RbInAsTe in Cmcm / r²SCAN+rVV10 / atomic volume 37.5 Å³ per atom